First-principles data

tetragonal BaAl4(100) slab [I4/mmm], 4.6 Å thin film by DFT-PBE (remark: doubtful) → density of states within about 0.2 eV of the Fermi energy 0.727 states/eV per atom
Fe3Ge [Pm-3m], (111) surface, 4.2 Å film by DFT (r2SCAN) → density of states within about 0.2 eV of the Fermi energy 1.177 states/eV per atom, spin polarization around the Fermi energy -56.33 %, largest single-site spin moment (m_max) 2.849 μB
tetragonal ordered Ta2Se0.5S0.5 [P4mm], sheet, 2 ML by DFT-PBE → density of states within about 0.2 eV of the Fermi energy 0.561 states/eV per atom
tetragonal Ti3CN2(001) slab [I4/mmm], 19.1 Å thin film by DFT (r2SCAN) → density of states within about 0.2 eV of the Fermi energy 0.338 states/eV per atom
TiSi2-type titanium digermanide(100) slab, 4.9 Å thin film by DFT (r2SCAN) → density of states within about 0.2 eV of the Fermi energy 0.494 states/eV per atom
orthorhombic Si3CGe2 [Imm2] by DFT-PBE → density of states within about 0.2 eV of the Fermi energy 0.083 states/eV per atom
hexagonal CoAg [P-6m2] by DFT-PBEsol → density of states within about 0.2 eV of the Fermi energy 1.175 states/eV per atom, Fermi-surface average of v_F 3.026 10⁵ m/s, spin polarization around the Fermi energy -74.45 %, largest single-site spin moment (m_max) 1.806 μB, arithmetic mean of the Voigt and Reuss shear moduli 55.20 GPa, VRH Young's modulus 148.2 GPa
trigonal HfZrTiN3(11-20) slab [P3m1], 6.3 Å thin film by optB88-vdW → density of states within about 0.2 eV of the Fermi energy 0.512 states/eV per atom
2H-tantalum(IV) sulfide by WC → density of states within about 0.2 eV of the Fermi energy 0.754 states/eV per atom
germania, (001) film, around 9 angstroms thick, outermost oxygen swapped out for sulfur by optB88-vdW → density of states within about 0.2 eV of the Fermi energy 0.081 states/eV per atom
monoclinic Nb4Ta2C3(100) slab [C2/m], 8.1 Å thin film by AM05 → density of states within about 0.2 eV of the Fermi energy 0.901 states/eV per atom
HoN [Fm-3m] by DFT (LDA) (remark: doubtful) → density of states within about 0.2 eV of the Fermi energy 5.050 states/eV per atom, spin polarization around the Fermi energy -98.98 %
trigonal copper indium oxide(11-20) slab [P3m1], 8.6 Å thin film by DFT-PBEsol → density of states within about 0.2 eV of the Fermi energy 0.576 states/eV per atom
Heusler LiAg2Sn(110) slab, 6.9 Å thin film by DFT-PBE → density of states within about 0.2 eV of the Fermi energy 0.396 states/eV per atom
CoCu2 [I4/mmm], (110) surface, 6.9 Å film by DFT-PBEsol → density of states within about 0.2 eV of the Fermi energy 0.882 states/eV per atom, spin polarization around the Fermi energy -68.53 %, largest single-site spin moment (m_max) 1.778 μB
rhombohedral NbSSe [R3m], sheet, 4 ML by vdW-DF-cx → density of states within about 0.2 eV of the Fermi energy 0.911 states/eV per atom